{"compound": "vacant O site near the interface of SiO2 on the (001) surface of Si0.5Ge0.5 strained to Si", "system": "2.0 Å into the amorphous SiO2 from interface 1, total charge 0, reaction: Si-Si + H2 → Si-H + H-Si", "method": "HSE06 + transition-state theory with a kT/h prefactor", "remark": "one path at one site in one model; may include a change elsewhere in the stack; not checked against measurements", "log10 of the zero-point-corrected forward rate per second (at 125 °C)": -10.1, "log10 of the zero-point-corrected forward rate per second (at 400 °C)": -0.5, "log10 of the zero-point-corrected reverse rate per second (at 125 °C)": -16.9, "log10 of the zero-point-corrected reverse rate per second (at 400 °C)": -4.5}
{"compound": "O vacancy in the near-interface region of SiO2 on polar-face 4H-SiC", "system": "3.1 Å into the amorphous SiO2 from interface 1, the Si face, (0001), of 4H-SiC against SiO2, total charge 0, reaction: Si-Si + NH3 → Si-NH2 + H-Si", "method": "r²SCAN+rVV10 + transition-state theory with a kT/h prefactor", "remark": "one path at one site in one model; the bonds that change differ from those named; an end point may not be fully relaxed; the reactants have a lower arrangement; not checked against measurements", "log10 of the zero-point-corrected forward rate per second (at 125 °C)": -0.2, "log10 of the zero-point-corrected forward rate per second (at 400 °C)": 5.4}